At the r2SCAN level, NaBaAgSiO4 [P-42c, no. 112] shows a density of 5.21 g/cm^3 and an E_coh of 5.09 eV atom⁻¹.
At the derived from HSE06, and from the study of self-trapping (r2SCAN, with the carrier's self-interaction removed), with any spin-orbit correction level, BiO2 [C2/c, no. 15] shows a calculated conduction band minimum relative to the small hole polaron level, with any spin-orbit correction to E_g of 1.49 eV.
According to r2SCAN, the (211) surface of Th3Pd3Sb4 [I-43d, no. 220] (remark: may be polar) has an E_surf of 1.27 J/m^2.
At the r2SCAN+U level, K3Mn2HfO6 [C2, no. 5] (remark: the magnetic order is undecided) shows a net magnetization of 0.75 μB/atom.